DFT results

1. ordered GaSe1.75S0.25 (space group No. 1): DFT-r2SCAN (remark: doubtful) hole mass (harmonic mean over directions) 1.533 m_e